crystal, symmetry, system, theory, static dielectric constant
RbSrCO3F, P-6m2, (10-10) plane strained biaxially by -1%, GGA-PBEsol, 7.8